- 2H epsilon-GaSe, substitutional lithium impurity at the selenium site (site 1 of 2), 1/16 substitution: r²SCAN+D3(BJ) (remark: doubtful) substitution energy 2.36 eV